Simulation summary

Q: What does DFT-r2SCAN give for the (010) surface of Ca2MnNbO6 (P21/c) (ending in 2 O over Ca)?
A: The moment within spheres of topmost atoms (Mn) is 3.00 μB.

Task: estimate the DFT-r2SCAN result for Sr2LaCu2GaO7(100) (Ima2) (a half layer of La termination above 2 O) (remark: The ionisation energy lies outside the usual range, so it may be wrong).
Answer: moment within spheres of topmost atoms (Cu) 0.51 μB

Q: What does DFT-r2SCAN give for Gd2Cu2In(110) (P4/mbm) (a half layer of In termination above Gd)?
A: The moment within spheres of topmost atoms (Gd) is 7.23 μB.

Task: estimate the DFT-r2SCAN result for the (111) surface of CaRuO4 (Pbcn) (ending in half a plane of O over O, half a plane of O and 2 O).
Answer: moment within spheres of topmost atoms (Ru) 0.78 μB